Crystal  System  Functional  Remark  IP [eV]
WMoS4  sheet  optB88-vdW  -  6.11
Sb₂Se₂Te  ultrathin sheet  r2SCAN meta-GGA  -  5.66
boron monophosphide  ultrathin sheet  DFT (PBEsol)  -  5.16
cadmium diiodide  ultrathin sheet, biaxial strain ε∥ = +0.75%  HSE06 hybrid DFT  -  7.00
ordered Mg₀.₅Hg₀.₅Br₂  ultrathin sheet  DFT (PBE)  -  6.87
diantimony tritelluride  ultrathin sheet  HSE06@PBE  -  4.97
GaHO2  sheet, on the lattice of AuHO2  DFT (PBE)  -  6.00
BiInSb₄Se₆Te₃  ultrathin sheet, biaxial strain ε∥ = +2.4%  DFT (PBEsol)  doubtful  5.52